## ordered MgSe0.5Te0.5 (P4/mmm)
LDA+SOC results
remark: doubtful: it includes the strain energy of another functional's geometry
energy of formation: -1.00 eV per atom

## MoPd2 (I4/mmm)
PET-OMAD-S (machine-learned potential) results
energy of formation: 0.02 eV per atom

## SnSe (P63mc)
PET-OMat-S (machine-learned potential) results
remark: doubtful: it includes the strain energy of another functional's geometry
energy of formation: -0.37 eV per atom
observed: SnSe (Pnma): formation enthalpy = -21.7 kcal/mol (298 K, hot-zone calorimetry)

## MoTiTa2Si4 (Pmm2)
HSE06 results
energy of formation: -0.34 eV per atom

## SnGeSTe (Pmn21)
vdW-DF3-opt1 results
energy of formation: -0.29 eV per atom

## ScCdCuS3 (Cm)
PBEsol results
energy of formation: -0.98 eV per atom

## Ti2SnBa3O9 (P-3m1)
PBEsol results
energy of formation: -2.92 eV per atom

## ZrMoSe4 (Pmmn)
BEEF-vdW results
energy of formation: -0.81 eV per atom

## Au5Y (P-62m)
r2SCAN results
energy of formation: -0.46 eV per atom

## ZnPbNa2F6 (Fm-3m)
PBEsol results
energy of formation: -2.30 eV per atom

## Pd6Ge2Si (P-6)
MACE-MPA-0 (machine-learned potential) results
energy of formation: -0.59 eV per atom

## Sn3PdAu4 (Pmm2)
optPBE-vdW results
energy of formation: -0.09 eV per atom

## TaInO4 (F-43m)
LDA results
energy of formation: -2.36 eV per atom

## GaNbZrC (P63mc)
MACE-MPA-0 (machine-learned potential) results
energy of formation: -0.66 eV per atom

## WGaScO6 (P-31c)
r2SCAN results
energy of formation: -2.58 eV per atom

## Ga2AlInS6 (Cm)
MS2 results
remark: doubtful: it includes the strain energy of another functional's geometry
energy of formation: -0.79 eV per atom